Simulation summary

LDA predicts that GaAlSc6N2 (space group Fm-3m) has a mean density of states in a window of roughly ±0.4 eV centred on E_F of 0.419 states/eV per atom and a largest normal-mode wavenumber at the simulation cell's Brillouin-zone center of 552.7 cm^-1.
r2SCAN gives Ta3WO6 (space group R3) a mean density of states in a window of roughly ±0.4 eV centred on E_F of 0.523 states/eV per atom and a largest normal-mode wavenumber at the simulation cell's Brillouin-zone center of 602.4 cm^-1.
LAK gives Ca2HfZrSb2P2 (space group P2/m) a mean density of states in a window of roughly ±0.4 eV centred on E_F of 0.145 states/eV per atom.
PBEsol predicts that HfZr2Co6Sn3 (space group Immm) has a mean density of states in a window of roughly ±0.4 eV centred on E_F of 0.489 states/eV per atom, a spin polarisation in the vicinity of the Fermi level of -1.86 %, an arithmetic mean of the Voigt and Reuss shear moduli of 83.52 GPa, an E_Hill of 216.2 GPa, a maximum site-projected spin moment of 1.064 μ_B and a ν (Hill average) of 0.295.
rVV10 predicts that Nb4S7Se (space group Cm) has a mean density of states in a window of roughly ±0.4 eV centred on E_F of 0.708 states/eV per atom, an arithmetic mean of the Voigt and Reuss shear moduli of 19.93 GPa, an E_Hill of 52.87 GPa and a ν (Hill average) of 0.326.
HSE06 gives Co3Ge (space group Pm-3m) a mean density of states in a window of roughly ±0.4 eV centred on E_F of 0.266 states/eV per atom, a spin polarisation in the vicinity of the Fermi level of 0.50 % and a maximum site-projected spin moment of 1.798 μ_B.
HSE06 gives L12 Ni3Pt (space group Pm-3m) a mean density of states in a window of roughly ±0.4 eV centred on E_F of 0.439 states/eV per atom, a spin polarisation in the vicinity of the Fermi level of -47.39 % and a maximum site-projected spin moment of 0.973 μ_B.
LDA gives TiWSe3Te (space group P3m1) a mean density of states in a window of roughly ±0.4 eV centred on E_F of 0.396 states/eV per atom.
r2SCAN predicts that Ni6TiSi4 (space group P-6m2) has a mean density of states in a window of roughly ±0.4 eV centred on E_F of 0.505 states/eV per atom.
r2SCAN predicts that Ir5PdMo2 (space group Amm2) has a mean density of states in a window of roughly ±0.4 eV centred on E_F of 0.710 states/eV per atom, a largest normal-mode wavenumber at the simulation cell's Brillouin-zone center of 221.6 cm^-1 and a ΔH_mix relative to MoIr3 (P63/mmc) and MoPd3 (P63/mmc) of 44.30 meV per atom.
r2SCAN predicts that CoRuZrSc (space group P4mm) has a mean density of states in a window of roughly ±0.4 eV centred on E_F of 0.446 states/eV per atom.
r2SCAN predicts that Ir8PdPt (space group P4/m) has a mean density of states in a window of roughly ±0.4 eV centred on E_F of 1.032 states/eV per atom, a largest normal-mode wavenumber at the simulation cell's Brillouin-zone center of 207.1 cm^-1 and a ΔH_mix relative to Ir4Pt (I4/m) and Ir4Pd (I4/m) of 0.157 meV per atom.